Na2Mo2O7 (Cmce): theory against experiment

Density
- calculated, hybrid DFT (HSE06): 3.64 g/cm³
- calculated, r2SCAN+rVV10: 3.79 g/cm³
- calculated, DFT (r2SCAN): 3.71 g/cm³
- measured: 3.53 g/cm³ (orthorhombic)

Formation energy
- calculated, hybrid DFT (HSE06): -2.034 eV/atom
- calculated, DFT (r2SCAN): -2.205 eV/atom
- calculated, r2SCAN+rVV10: -2.22 eV/atom
- measured: -2245.1 kJ/mol, or -2.1153 eV/atom (formation enthalpy, 298 K)